According to DFT-PBEsol, a (110)-oriented orthorhombic NbTaSi surface (Fmmm, No. 69) (6.6 Å slab) has an average DOS within approximately ±0.2 eV of the Fermi level of 0.797 states/eV per atom.

At the DFT-PBEsol level, a (110)-oriented tetragonal Zn4Pd5Ta surface (P4/mmm, No. 123) (6.0 Å slab) shows an average DOS within approximately ±0.2 eV of the Fermi level of 0.372 states/eV per atom.

At the r²SCAN+SOC level, the (110) surface of Sc2Cu2Sn (Cmmm) (15.8 Å film) shows an average DOS within approximately ±0.2 eV of the Fermi level of 0.732 states/eV per atom.

According to DFT-r2SCAN, a (100)-oriented monoclinic Sn8AgPd2 surface (C2/m, No. 12) (8.2 Å slab) has an average DOS within approximately ±0.2 eV of the Fermi level of 0.444 states/eV per atom.

According to optB88-vdW, tetragonal Al2Ti2Hf (P4/mbm, No. 127) has an average DOS within approximately ±0.2 eV of the Fermi level of 1.039 states/eV per atom.

At the vdW-DF3-opt1 level, a (001)-oriented film of Sc2N (with a thickness of about 7 Å) shows an average DOS within approximately ±0.2 eV of the Fermi level of 1.129 states/eV per atom.

At the v2-sregTM level, a (010)-oriented orthorhombic WV2TiN2 surface (Imm2, No. 44) (8.4 Å slab) shows an average DOS within approximately ±0.2 eV of the Fermi level of 0.851 states/eV per atom.

At the rev-vdW-DF2 level, a 2D slab of monoclinic TaHfSSe3 (Pm, No. 6) (1L nanosheet) shows an average DOS within approximately ±0.2 eV of the Fermi level of 0.355 states/eV per atom.

According to DFT-HSE06, the (010) surface of SrMg5In2 (Immm) (8.7 Å film) (remark: doubtful) has an average DOS within approximately ±0.2 eV of the Fermi level of 0.423 states/eV per atom.

According to BEEF-vdW, a (010)-oriented orthorhombic Al4CuRu4Nb surface (Amm2, No. 38) (6.3 Å slab) has an average DOS within approximately ±0.2 eV of the Fermi level of 0.529 states/eV per atom.

At the vdW-DF3-opt2 level, trigonal In2Zn2YLa (P-3m1, No. 164) shows an average DOS within approximately ±0.2 eV of the Fermi level of 0.584 states/eV per atom.

According to BEEF-vdW, the (11-20) surface of Ru2Co3Ni2 (R3m) (6.4 Å film) has an average DOS within approximately ±0.2 eV of the Fermi level of 1.440 states/eV per atom, a near-EF spin polarization of -34.37 % and a largest single-site spin moment (m_max) of 1.827 μ_B.

According to DFT-r2SCAN, a (010)-oriented orthorhombic PdTa2 surface (Fmmm, No. 69) (12.8 Å slab) has an average DOS within approximately ±0.2 eV of the Fermi level of 0.814 states/eV per atom.

According to DFT-r2SCAN, a (110)-oriented tetragonal Pt3RhRu4 surface (P4mm, No. 99) (5.7 Å slab) has an average DOS within approximately ±0.2 eV of the Fermi level of 1.247 states/eV per atom.

According to DFT-PBEsol, the (100) surface of LaPtGe3 (P2/m) (17.0 Å film) has an average DOS within approximately ±0.2 eV of the Fermi level of 0.408 states/eV per atom.

According to DFT-HSE06, a (110)-oriented orthorhombic Ni5PdFe4 surface (Pmmm, No. 47) (6.1 Å slab) has an average DOS within approximately ±0.2 eV of the Fermi level of 0.309 states/eV per atom, a near-EF spin polarization of -22.94 % and a largest single-site spin moment (m_max) of 3.349 μ_B.

According to WC, a (001)-oriented film of Sn2In (with a thickness of about 7 Å) (remark: doubtful) has an average DOS within approximately ±0.2 eV of the Fermi level of 0.692 states/eV per atom.

According to vdW-DF-cx, a (0001)-oriented rhombohedral Al4Ni2Co surface (R-3m, No. 166) (6.5 Å slab) has an average DOS within approximately ±0.2 eV of the Fermi level of 0.277 states/eV per atom.

According to DFT-PBEsol, a (110)-oriented tetragonal AuPt5 surface (P4/mmm, No. 123) (9.9 Å slab) (remark: doubtful) has an average DOS within approximately ±0.2 eV of the Fermi level of 1.498 states/eV per atom.

At the DFT-r2SCAN level, monoclinic V2Nb2C3 (C2/m, No. 12) shows an average DOS within approximately ±0.2 eV of the Fermi level of 0.500 states/eV per atom.

According to DFT-HSE06, a (100)-oriented orthorhombic AlPt2Sc3 surface (Immm, No. 71) (3.5 Å slab) has an average DOS within approximately ±0.2 eV of the Fermi level of 0.476 states/eV per atom.

According to DFT-r2SCAN, a (100)-oriented film of RuTi2Si2 (~9 Å thick, indexed on the ordered crystal's axes) has an average DOS within approximately ±0.2 eV of the Fermi level of 0.642 states/eV per atom.

At the DFT-HSE06 level, orthorhombic FeLaSi2 (Cmcm, No. 63) shows an average DOS within approximately ±0.2 eV of the Fermi level of 0.346 states/eV per atom.

At the vdW-DF2 level, trigonal Bi2TbLi3 (P-3m1, No. 164) shows an average DOS within approximately ±0.2 eV of the Fermi level of 0.688 states/eV per atom, a near-EF spin polarization of -84.57 % and a largest single-site spin moment (m_max) of 5.598 μ_B.

At the DFT-r2SCAN level, a (100)-oriented tetragonal Ga2ZnPt2 surface (P4/mbm, No. 127) (13.9 Å slab) shows an average DOS within approximately ±0.2 eV of the Fermi level of 0.350 states/eV per atom.

At the BLYP level, the (100) surface of CaZnAl (Imm2) (6.8 Å film) shows an average DOS within approximately ±0.2 eV of the Fermi level of 0.678 states/eV per atom.

According to r²SCAN+rVV10, a (101)-oriented tetragonal NiTa4P surface (P4/mcc, No. 124) (5.7 Å slab) has an average DOS within approximately ±0.2 eV of the Fermi level of 0.944 states/eV per atom.

According to HSE12s, the (100) surface of Sc5AsSe5 (C2/m) (11.4 Å film) has an average DOS within approximately ±0.2 eV of the Fermi level of 0.438 states/eV per atom.

According to DFT-PBEsol, a (110)-oriented tetragonal RuMn4Nb5 surface (P4/mmm, No. 123) (8.6 Å slab) (remark: doubtful) has an average DOS within approximately ±0.2 eV of the Fermi level of 0.915 states/eV per atom.

According to DFT-r2SCAN, a (0001)-oriented film of Co3Ti (~8 Å thick, outermost Ti replaced by Ta) has an average DOS within approximately ±0.2 eV of the Fermi level of 0.591 states/eV per atom, a near-EF spin polarization of -75.33 % and a largest single-site spin moment (m_max) of 1.428 μ_B.

According to DFT-r2SCAN, a (100)-oriented film of CuRh2W (approximately 8 Å in thickness, {110}-oriented in the parent tetragonal frame, nickel in place of the outermost copper) has an average DOS within approximately ±0.2 eV of the Fermi level of 1.042 states/eV per atom.

According to optB88-vdW, a (10-10)-oriented hexagonal In3PdRu2Sc3 surface (P-62m, No. 189) (6.6 Å slab) has an average DOS within approximately ±0.2 eV of the Fermi level of 0.793 states/eV per atom.